DFT results

formula & theory & QP energy gap at the vertex-corrected QSGW level [eV] & lowest direct QP bandgap (QSGW incl. vertex correction) [eV] & lab value \\
\hline
spinel AgIn₅S₈ & QSGW with the vertex & 1.30 & 1.35 & AgIn5S8 (Fd-3m): band gap = 1.8 eV (Pt-loaded photocatalyst) \\